## tetragonal In3Os (P42/mnm)
PET-OMAD-S (machine-learned potential) results
bulk modulus K: 106 GPa

## SiN (Pnnm)
DFT-HSE06 results
bulk modulus K: 175 GPa

## monoclinic InCd2AgSe4 (Cm)
PET-OMAD-S (machine-learned potential) results
bulk modulus K: 49 GPa

## rhombohedral W2Ta5 (R-3m)
PET-MAD-S 1.6 (machine-learned potential) results
bulk modulus K: 159 GPa

## tetragonal Mn4Ta2GeSi (P4/mmm), on the lattice of V2Mn4GeSi
PET-OMat-S (machine-learned potential) results
bulk modulus K: 321 GPa

## cubic Se (Pm-3m)
HISS results
bulk modulus K: 87 GPa
expt.: Se (phase not stated): bulk modulus = 9.1 GPa (measurement temperature between 1 and 300 K)

## tetragonal AlRh2Nb2Sb (I-42d)
PET-OMAD-S (machine-learned potential) results
bulk modulus K: 177 GPa

## monoclinic Rb4Te3Se (Pm)
PET-OMat-S (machine-learned potential) results
bulk modulus K: 11 GPa

## tetragonal Pd9FeTi2 (P4/mmm)
EAM (force field) results
bulk modulus K: 157 GPa

## Be2Si2SbAs3 (C2)
SevenNet-l3i5 (machine-learned potential) results
bulk modulus K: 69 GPa

## tetragonal AuPt5 (P4/mmm)
DFT-PBEsol results
bulk modulus K: 263 GPa

## orthorhombic YCa3NP2 (Immm)
optPBE-vdW results
bulk modulus K: 69 GPa

## orthorhombic Fe2ZnO4 (Imma)
DFT-r2SCAN results
bulk modulus K: 192 GPa
expt.: Fe2ZnO4 (franklinite, spinel, Fd-3m): bulk modulus = 180 GPa (298 K, isothermal, K' fixed at 4, high-pressure X-ray diffraction)

## cubic NiUBa2O6 (Fm-3m)
DFT-r2SCAN results
bulk modulus K: 126 GPa

## In5AlAs4Sb2 (P3m1)
DFT-r2SCAN results
bulk modulus K: 54 GPa

## cubic Fe11Si5 (Pm-3m)
DFT-r2SCAN results
bulk modulus K: 80 GPa